Simulation summary

With r²SCAN, we obtain for rhombohedral Sc7Hg4B12 [R-3m] a theoretical density of 7.10 g cm⁻³, a signed distance to the hull of all other phases (positive above) of 26 meV/atom, an atomization energy per atom of 5.27 eV atom⁻¹ and a density of states at the Fermi level of 0.35 per eV per atom.